Computed values

With DFT (r2SCAN), we obtain for Pt2Ti in I4/mmm an in-plane ρ0 × λ (⊥ c) of 10.16 10⁻¹⁶ Ω m² and a ρ0λ along c of 18.46 10⁻¹⁶ Ω m².